DFT-LDA run on MgGeTi2O6 in R3 (remark: doubtful: the cell and its end members may not have kept one structure) finished: energy of mixing from MgTiO3 and GeTiO3 in the R-3 structure = 66.19 meV/atom